DFT results

When KNa4Ca4(AsO4)4F (I-4, no. 82) is calculated with DFT-r2SCAN, the magnetization M is 0.00 μ_B/atom.
When Gd2Si2O7 (P-1, no. 2) is calculated with DFT-r2SCAN (remark: the magnetic order is undecided), the magnetization M is 0.00 μ_B/atom.